Computed values

* Ge2Sb2SeTe4 (Cm), (010) surface, 11.8 Å film: rMS-RPBEl electron affinity (EA) 3.81 eV
* Li2O (P42/mnm), (001) surface, 9.2 Å film: r²SCAN electron affinity (EA) 1.44 eV
* chalcopyrite CuBSe2 (I-42d), (110) surface, 7.4 Å film: HSE06 electron affinity (EA) 3.57 eV
* monoclinic NiS₄Zr₂ (010) surface (#8), 9.1 Å thick: LDA electron affinity (EA) 4.52 eV
* trigonal BaCaLi₂P₂ (112̄0) surface (#164), 11.0 Å thick: HSE06 electron affinity (EA) 1.96 eV
* orthorhombic BeGeN₂ (010) surface (#33), 14.8 Å thick: LDA electron affinity (EA) 3.57 eV
* rhombohedral I₂Mg₂Se (#166), atomically thin sheet, 3-layer-thick film: optB88-vdW electron affinity (EA) 3.49 eV
* tetragonal GeO₄Ti (100) surface (#119), 7.4 Å thick: PBEsol electron affinity (EA) 4.25 eV
* monoclinic FeO₆Sr₂Ta (010) surface (#14), 8.4 Å thick: PBEsol (remark: not the ground state) electron affinity (EA) 4.89 eV
* AgP₂ScSe₆, substitutional sulfur impurity at the selenium site in a sheet, on 1 of 18 sublattice sites: HISS electron affinity (EA) 3.61 eV
* monoclinic ordered ZnSe₀.₅Te₀.₅ (010) surface (#8), 4.1 Å thick: r2SCAN+D4 electron affinity (EA) 2.97 eV
* PdCo2Ta4Se12, neutral Se vacancy (site 6 of 6) in a sheet, 38-atom cell: HSE06 electron affinity (EA) 5.49 eV
* trigonal CGe₃Si₂ (112̄0) surface (#156), 9.3 Å thick: PBEsol electron affinity (EA) 4.53 eV
* tetragonal AgCd₂GaSe₄ (100) surface (#121), 15.0 Å thick: HSE06 electron affinity (EA) 4.89 eV
* UO2Br (Cmcm), sheet, 2 layers: LDA+U+SOC (remark: doubtful) electron affinity (EA) 5.90 eV
* orthorhombic Al₂B₂GaN₅ (010) surface (#44), 7.1 Å thick: r2SCAN+SOC electron affinity (EA) 2.12 eV